Calculated properties

Calculations on a neutral Th vacancy in ThIrAl [P-62m] (Th-rich) with r²SCAN (remark: ends as Al on Th's site beside a vacancy of Al) yield a formation enthalpy of 3.6 eV.
Calculations on monoclinic InCa2SbP [No. 11] with r2SCAN+rVV10 yield a light transmittance τ_v of a 10 nm layer of 42 %.